Simulation summary

Compound; Space group; Theory; Elastic constant (C46) [GPa]
N1 Sn2 Sr2; P21/m, No. 11; r2SCAN+rVV10; 9.7